Calculations on Sr6Si2NH [P21/c] with HSE06 yield a theoretical least direct gap of 1.27 eV and a theoretical band gap with spin-orbit coupling of 1.27 eV. Calculations on LiYb2InGe2 [Pnma] with r2SCAN yield a nearest neighbours (Li–Ge) of 2.66 Å, a nearest neighbours (In–Ge) of 2.77 Å and a nearest neighbours (Yb–Ge) of 3.03 Å.